Calculated properties

Within DFT-LDA, the point defect V_Zn (q = 0) in La3ZnO (space group Imma, #74) (30 atoms per supercell) is found to have a density of states within about 0.4 eV of the Fermi energy of 0.773 states/eV per atom. Within MS0, the point defect Zr_Ti (site 2 of 2) in Ti8GaC4 (space group I4/m, #87) (x_Zr = 6.25%) is found to have a density of states within about 0.4 eV of the Fermi energy of 0.551 states/eV per atom. The point defect V_Ba (q = 0) (next to 8 Ba) in Ba3Sr (space group Cmcm, #63) (32 atoms per supercell) was studied in GGA-PBEsol, where its density of states within about 0.4 eV of the Fermi energy equals 1.501 states/eV per atom. The point defect Co_Rh in Hf3Rh2PdGaAl2 (space group Cm, #8) (substituted fraction x = 1/6) was studied in TM, where its density of states within about 0.4 eV of the Fermi energy equals 0.476 states/eV per atom. The point defect V_Pt (q = 0) in Ta2PtAl3 (space group R-3m, #166) (24 atoms per supercell) was studied in rev-vdW-DF2, where its density of states within about 0.4 eV of the Fermi energy equals 0.524 states/eV per atom. Within r2SCAN meta-GGA, the point defect Nb_Rh (q = 0) in NbRhCo2 (space group P4/mmm, #123) (32 atoms per supercell) is found to have a density of states within about 0.4 eV of the Fermi energy of 0.799 states/eV per atom. Within HSE06 hybrid DFT, the point defect Al_Cr (q = 0) (site 1 of 4) in Zr3Cr8Al (space group P3m1, #156) (36 atoms per supercell) is found to have a density of states within about 0.4 eV of the Fermi energy of 0.729 states/eV per atom. A neutral Zr-on-Rh antisite in MgZrRuRh (space group P4mm) (32-atom cell) was studied in HLE17, where its density of states within about 0.4 eV of the Fermi energy equals 0.471 states/eV per atom. Within HSE06 hybrid DFT, Sc substituting for Ir in NbIr (space group P4/mmm) (1 in 16) is found to have a density of states within about 0.4 eV of the Fermi energy of 0.567 states/eV per atom. The point defect Ta_Ti in hexagonal C40 titanium disilicide (x_Ta = 11.1%) was studied in BEEF-vdW, where its density of states within about 0.4 eV of the Fermi energy equals 0.391 states/eV per atom. Within HSE06 hybrid DFT, the point defect O_N in Ca4Sn2N (space group I41/amd, #141) (substituted fraction x = 1/4) is found to have a density of states within about 0.4 eV of the Fermi energy of 0.392 states/eV per atom. The point defect Cr_W in WCo2Al (space group P4/mmm, #123) (substituted fraction x = 1/8) was studied in r2SCAN meta-GGA, where its density of states within about 0.4 eV of the Fermi energy equals 0.515 states/eV per atom. Within GGA-PBEsol, beta-ditantalum nitride is found to have a density of states within about 0.4 eV of the Fermi energy of 0.370 states/eV per atom. CuSn2Sb3 (space group Cc, #9) was studied in BEEF-vdW, where its density of states within about 0.4 eV of the Fermi energy equals 0.160 states/eV per atom. The point defect Ni_Pt (q = 0) (next to 3 In, 4 La, 1 Ni and 3 Pt) in La2Pt3NiIn2 (space group P3m1, #156) (32 atoms per supercell) was studied in mBEEF, where its density of states within about 0.4 eV of the Fermi energy equals 0.528 states/eV per atom. Within GGA-PBEsol, the point defect V_Ga (q = 0) in CrCo2GaC (space group P4/mmm, #123) (30 atoms per supercell) is found to have a density of states within about 0.4 eV of the Fermi energy of 0.816 states/eV per atom, a DOS spin polarization near EF of -11.02 %, a M_tot per cell of 18.79 μB and a maximum atom-resolved spin moment of 1.515 μB. Within HSE06+D3(BJ), the point defect Bi_Te (site 1 of 2) in SnPtS3Te (space group Cm, #8) (substituted fraction x = 1/4) is found to have a density of states within about 0.4 eV of the Fermi energy of 0.114 states/eV per atom. The point defect Ge_Al (next to 8 Ir) in Ir4PtAl5 (space group P4/mmm, #123) (substituted fraction x = 1/20) was studied in SG4, where its density of states within about 0.4 eV of the Fermi energy equals 0.229 states/eV per atom. Within GGA-PBEsol, Ti substituting for Hf (site 2 of 2) in Hf2Zr2WC5 (space group R3m) (16.7% Ti) (remark: doubtful: this method may have relaxed the cell to another structure than the given one) is found to have a density of states within about 0.4 eV of the Fermi energy of 0.236 states/eV per atom. Within r2SCAN meta-GGA, the point defect Ga_Si (next to 3 Ge, 3 Mo, 2 Si and 1 Ta) in TaMo3Ge4Si4 (space group Pm, #6) (x_Ga = 12.5%) is found to have a density of states within about 0.4 eV of the Fermi energy of 0.290 states/eV per atom. Y3PtPd2Sn3 (space group P31m, #157) was studied in r2SCAN meta-GGA, where its density of states within about 0.4 eV of the Fermi energy equals 0.352 states/eV per atom. The point defect Nb_W (next to 8 W) in Ta4W5 (space group I4/mmm, #139) (substituted fraction x = 1/15) was studied in GGA-PBEsol, where its density of states within about 0.4 eV of the Fermi energy equals 0.712 states/eV per atom. Within DFT-LDA, Ta2W3Si10 (space group C2/m, #12) is found to have a density of states within about 0.4 eV of the Fermi energy of 0.234 states/eV per atom. Within GGA-PBEsol, Sc substituting for Zr (site 1 of 2) in Hf4Zr3Ti (space group Pmn21) (1 in 12) is found to have a density of states within about 0.4 eV of the Fermi energy of 1.057 states/eV per atom.